Simulation summary

1. reaction [WO2(C2H4NO2)(C2H5NO2)(OH)](aq) ⇌ [WO3(C2H4NO2)(C2H5NO2)]⁻(aq) + H⁺(aq), ligand, in any protonation state: glycinate: ωB97M-V/SMD//B3LYP-D4 with no outer waters and a literature proton hydration energy (remark: this method missed its lab check; the method's mean absolute error on like measurements is 4.1 log units) ionisation constant pKa at 25 °C 4.4, standard Gibbs free energy of reaction at 25 °C 25.2 kJ/mol
2. the aqueous equilibrium [Ag(C5H7O2)(H2O)2] ⇌ [Ag(C5H7O2)(OH)]⁻ + H2O + H⁺, ligand, in any protonation state: acetylacetonate: ωB97M-V/SMD//B3LYP-D4 with 12 explicit outer waters (remark: this method missed its lab check; the method's mean absolute error on like measurements is 1.6 log units) ionisation constant pKa at 25 °C 10.6, standard Gibbs free energy of reaction at 25 °C 60.4 kJ/mol